First-principles data

isolated system of one neutral neon atom and one neutral sodium atom, lowest electronic state found, head-on collision, vs. center-of-mass energy
functional: scalar-relativistic MP2
remark: not checked against measurements
distance of closest approach at 1000 eV: 0.3181 Å
distance of closest approach at 3000 eV: 0.1859 Å